r2SCAN predicts that cubic Dy₅Y₃Pt₂Al₂ (F4̄3m, #216) has an average energy of a set of vacancies of 1.79 eV.
HSE06 with spin-orbit coupling gives rhombohedral Ca₄Sn₃Te₇ (R3̄m, #166) a calculated bandgap energy of 0.66 eV.
r2SCAN predicts that rhombohedral ordered Zr₀.₅Ti₀.₅C (R3̄m, #166) has a weighted surface energy γ̄ (Wulff shape) of 1.67 J/m2, a flatness of the crystal's equilibrium form of 1.01, a degree of elongation of the equilibrium particle shape of 1, a sphericity of the Wulff shape of 0.81 and a formation energy of a 5 nm nanoparticle of -0.747 eV per atom.
r2SCAN+rVV10 predicts that orthorhombic TaMo₂Te₅I (Pmmn, #59) has a magnetic moment of 0.00 μB/atom.
r2SCAN+rVV10 predicts that hexagonal CsTaW₃Te₂S₆ (P6₃/mmc, #194) has an atomic volume of 25.7 Å³/atom.
r2SCAN+rVV10 gives Rb2ThO3 (C2/m) an atomic volume of 19.9 Å³/atom.
r2SCAN predicts that rhombohedral PbCuZn₇Co₁₅S₃₂ (R3m, #160) has a magnetic moment of 0.00 μB/atom.
PBEsol predicts that hollandite-type KMn₄O₈ has a magnetic moment of 0.00 μB/atom.
r2SCAN predicts that the (0001) facet of hexagonal CoSn (P6/mmm, #191) has a surface formation energy of 1.06 J/m2.
r2SCAN gives cubic Cs₂CaBeCl₆ (Fm3̄m, #225) a magnetic moment of 0.00 μB/atom.
HSE06 gives Bi2P3N7 (P-421m) a calculated minimum vertical gap between the valence and conduction bands of 3.51 eV and a calculated fundamental gap including spin–orbit effects of 2.47 eV.
r2SCAN predicts that trigonal CsTi₆W₆N₁₅ (P3̄1m, #162) has a magnetic moment of 0.00 μB/atom.
PBEsol gives tetragonal Al₅GeP₄ (I4̄, #82) a heat of formation of -0.34 eV per atom.
r2SCAN gives tetragonal Cu₂SnBr₅ (I4/m, #87) a magnetic moment of 0.00 μB/atom.
r2SCAN predicts that trigonal Ca₂C₃H₃Br₄ (P3̄, #147) has a magnetic moment of 0.00 μB/atom.
r2SCAN predicts that triclinic Lu₁₇Al₁₅O₄₈ (P1̄, #2) has an atomic volume of 10.1 Å³/atom.